DFT results

gate stack of 2 nm HfO$_2$ on 1.4 nm SiO$_2$ with isolated Zr dopants in the HfO$_2$ by HSE06 trap levels in a Markov noise model with charge-sheet steps -> log10 of the random telegraph noise in µV 1.97